CdMg3Zn2O6 (Cm, monoclinic)
functional: r2SCAN
theoretical density: 4.553 g/cc
avg. NN distance rNN: 1.982 Å
lattice parameter a: 12.00 Å
b lattice parameter: 3.309 Å
c-axis lattice parameter: 7.790 Å
angle between the a and c axes of the conventional cell: 103.8 deg

TaSnSe4 (C2/m, monoclinic), atomically thin sheet, 1-layer slab
functional: r2SCAN+D3(BJ)
cleavage energy: 0.36 J m⁻²

Sc3Hf2Sb3 (P6_3/mcm, hexagonal), Bi substituting for Sb, site fraction 1/12
functional: HSE06
density of electronic states g(E) within roughly 0.4 eV on either side of the Fermi level: 0.429 states/eV per atom

YScAsTe (R3m), (11-20) surface, 8.0 Å film
functional: r2SCAN
specific surface energy: 1.06 J m⁻²

CaLa5Au6 (Immm, orthorhombic), (100)-oriented surface, film 7.9 angstroms in thickness
functional: PBEsol
density of electronic states g(E) within roughly 0.2 eV on either side of the Fermi level: 0.853 states/eV per atom

Rh2ZnSn4 (R-3m, rhombohedral)
functional: r2SCAN+D3(BJ)-ATM
theoretical VBM–CBM gap: 0.00 eV

AuAg2Sn (I-4m2), (100) surface, 4.3 Å film
functional: r2SCAN
avg. NN distance rNN: 2.840 Å
film thickness measured between the outermost atomic centers: 2.419 Å
shortest nearest-neighbor distance: 2.819 Å

La3Pt4Ge2 (C2/m, monoclinic), (010)-oriented surface, film 4.3 angstroms in thickness
functional: PET-OMat-S (machine-learned potential)
specific surface energy: 0.95 J m⁻²

monoclinic tungsten(VI) oxide (P2_1/c, monoclinic), Al substituting for W (site 2 of 2), site fraction 1/8
functional: PBEsol
lattice parameter a: 7.510 Å
b lattice parameter: 7.518 Å
c-axis lattice parameter: 10.71 Å
average nearest-neighbor distance at the 6-coordinate dopant site: 1.880 Å
relative variation of the volume per atom: -1.529 %

Ag2TeSe4 (Pbam, orthorhombic), As substituting for Se (2-fold site), site fraction 1/16
functional: LDA
remark: doubtful: it includes the strain energy of another functional's geometry
energy of substitution: -0.04 eV

hexagonal ditantalum nitride (P-31m, trigonal), Mo substituting for Ta, site fraction 1/18
functional: PBEsol+DMFT
max. long-lived d moment (PM state): 0.133 Bohr magnetons
largest instantaneous d-electron local moment: 1.743 Bohr magnetons

Ga2PbBr6 (R3, rhombohedral), Sn substituting for Ga (site 1 of 2), site fraction 1/8
functional: r2SCAN+D3(BJ)
M_tot per cell: 1 Bohr magnetons
highest spin moment of any atom: 0.245 Bohr magnetons

UPTe (I4/mmm)
functional: HSE06
density of electronic states g(E) within roughly 0.2 eV on either side of the Fermi level: 0.255 states/eV per atom
spin polarization around the Fermi energy: 13.03 %
highest spin moment of any atom: 1.938 Bohr magnetons
experimental value: ordered moment 1.4 μB (UGeTe type, for U)

NiAs-type AlP (P63/mmc), (10-10) surface, 18.6 Å film
functional: PBEsol
electron work function: 5.72 eV

Mg4Zr2Ag3AuGa4 (Pm, monoclinic)
functional: vdW-DF3-opt2
density of electronic states g(E) within roughly 0.4 eV on either side of the Fermi level: 0.448 states/eV per atom

Mg3Zn5S8 (P3m1, trigonal)
functional: HSE06
theoretical max. energy gap near EF: 3.519 eV
theoretical energy separation between the highest filled and lowest empty states: 3.519 eV

ScAgGe (P-6m2, hexagonal), (11-20)-oriented surface, film 4.3 angstroms in thickness
functional: r2SCAN
specific surface energy: 1.17 J m⁻²

Mg2Zn4S3Se3 (Cm, monoclinic)
functional: DD-r2SCANH
theoretical max. energy gap near EF: 3.477 eV
theoretical energy separation between the highest filled and lowest empty states: 3.477 eV

Sc5CO5 (C2/m, monoclinic), neutral interstitial Sc, cell size N_atoms = 33
functional: r2SCAN+D3(BJ)
density of electronic states g(E) within roughly 0.4 eV on either side of the Fermi level: 0.238 states/eV per atom

Sr2Ag3Zn (Fmmm), Ga substituting for Zn, 1 in 6
functional: SOGGA
remark: doubtful: it includes the strain energy of another functional's geometry
energy of substitution: -0.29 eV

Sr3Sc4O9 (R3, rhombohedral), Hg substituting for Sc (site 2 of 4), site fraction 1/8
functional: LDA
remark: doubtful: it includes the strain energy of another functional's geometry
energy of substitution: 9.54 eV

SrPd2InSn, (100) surface slab, approximately 9 Å thick, indexed in the ordered unit cell, with Pb on the outermost Sn sites
functional: HSEsol
density of electronic states g(E) within roughly 0.2 eV on either side of the Fermi level: 0.484 states/eV per atom

IrNiGe2Si2 (R-3m), neutral Ir vacancy, 24-atom cell
functional: HSE06
density of electronic states g(E) within roughly 0.4 eV on either side of the Fermi level: 0.258 states/eV per atom

CuBiO3 (P2_1/c, monoclinic), (001)-oriented surface, film 16.7 angstroms in thickness
functional: HSE06
theoretical minimum direct band gap: 2.069 eV

Fe6Mn2Co (R-3, rhombohedral)
functional: vdW-DF2
density of electronic states g(E) within roughly 0.4 eV on either side of the Fermi level: 1.014 states/eV per atom
spin polarization around the Fermi energy: 32.41 %
highest spin moment of any atom: 2.152 Bohr magnetons

Ni3Sn-type La3Al (P63/mmc), (0001) surface, 8.1 Å film
functional: r2SCAN
density of electronic states g(E) within roughly 0.2 eV on either side of the Fermi level: 1.145 states/eV per atom

Sc4Bi4Te3Se (I4mm, tetragonal)
functional: r2SCAN
formation energy: -0.87 eV per atom

MgCdZn2O4 (I-4m2, tetragonal), (100)-oriented surface, film 11.1 angstroms in thickness
functional: r2SCAN
CBM depth below vacuum: 3.50 eV

BiSeO3Cl (P2_12_12_1, orthorhombic), neutral interstitial Se, pure-element reservoirs, 24-atom supercell
functional: r2SCAN+D3(BJ)-ATM
E_form: 2.01 eV

Pd5BiAs (P4/mmm, tetragonal), neutral Bi on the Pd site (11-fold site), pure-element reservoirs, 28-atom supercell
functional: SevenNet-0 (machine-learned potential)
E_form: 1.52 eV

Mo2S3Te (C2/m, monoclinic), atomically thin sheet, 2 monolayers
functional: r2SCAN+D3(BJ)-ATM
theoretical minimum direct band gap: 1.469 eV

Ag4Au4Al (Cm, monoclinic)
functional: PET-OMAD-S (machine-learned potential)
polycrystalline transverse sound velocity: 1.501 km s⁻¹
elastic-constant Debye temperature TD: 198.2 K